crystal & symmetry & system & method & remark & result \\
\hline
hydroxylated α-Al2O3(0001) termination with 15.3 μ-OH/nm² & - & surface O atom (bonded to H and Al, and to Al of the adsorbate; donating 2 H bonds to O; 0.2 Å above the adsorbate-free surface's top heavy atom) beside the adsorbed product of the step O-H* + O-AlEt2* → (O)2AlEt* + C2H6 (earlier: AlEt3 monomer binds at O-H and loses Et as C2H6), 0.73 nm⁻² coverage & HSE06 ΔSCF on r²SCAN+rVV10 geometries & its lab check passed, but had no case like this; the product may have lower forms & O 1s binding energy (referenced to the vacuum level of the adsorbate-free surface, calibrated to one measured line) 536.18 eV; O 1s binding energy shift relative to the substrate peak 2.03 eV \\
bulk solid phase of HfO2 & P21/c & etch reaction HfO2(s) + 4 CH3COOH(g) → Hf(CH3COO)4(g) + 2 H2O(g) & rev-vdW-DF2//r²SCAN+rVV10 & only r2SCAN+rVV10 has a lab check's verdict & energy of the overall reaction per atom removed 0.27 eV \\